Calculated properties

a-SiO2 slab with 4.1 surface OH per nm², (2,4-dimethylpentadienyl)(ethylcyclopentadienyl)ruthenium adsorbed on a full inhibitor layer of trimethoxy(propyl)silane (bound by Si(nPr)(OMe)3 + H* → SiC5H13O2* + CH4O; 2.8 per nm²), 1.45 nm² cell by transition-state theory on r2SCAN+rVV10 (remark: not checked against measurements; one patch of a glass that a learned potential made; the slab has a lower form; with estimated vibrations) => lg(k_des/s⁻¹), molecular desorption, T = 150 °C 12.6
H loss from Si2H6* to give SiH3SiH2* and H* on the Si-terminated (10-11) facet of hexagonal-phase MoSi2 by rev-vdW-DF2 (remark: this method missed its lab check; the saddle is mainly another motion than the bond's breaking) => reaction barrier measured from the adsorbed reactant 0.24 eV, ETS − E(gas-phase reactant) -0.15 eV